Computed values

[Slack's formula on r²SCAN+rVV10's elastic constants] Sr2Hf3O8 (space group C2/m): lattice thermal conductivity at 300 K from the Slack model = 3.8 W m-1 K-1
[Slack's formula on r²SCAN's elastic constants] Sc3AlO6 (space group R-3): lattice thermal conductivity at 300 K from the Slack model = 11.0 W m-1 K-1